Simulation summary

We ran DFT-r2SCAN on Fe₅IrSi₂ in P-4m2 and found that its elongation of the equilibrium crystal habit is 1.026, its flatness of the minimum-surface-energy crystal shape is 1, its weighted surface energy γ̄ (Wulff shape) is 2.16 J/m2, its formation energy at a particle size of 5 nm is -0.100 eV/atom and its sphericity of the Wulff shape is 0.95.
When YGa₃ in P6₃/mmc is calculated with DFT-r2SCAN, the total magnetic moment per atom is 0.0 Bohr magnetons per atom.